DFT results

* low-cristobalite SiO₂(101) (single-silanol coverage: 4.9 nm⁻²), band of the O-H stretch of weakly hydrogen-bonded OH bonded to Si (the lower in wavenumber of 2 such; 4 modes per cell) at the reacting site after the step O-MoOCl3* + NH3 → O-MoOCl2(NH2)* + HCl (earlier: MoOCl4 binds at O-H and loses Cl as HCl), cell area 1.6 nm²: r2SCAN+rVV10 (remark: such values missed their lab check in r2SCAN+rVV10; the product may have lower forms; rough for a hydrogen-bonded group) anharmonic frequency (Morse estimate) 3502 1/cm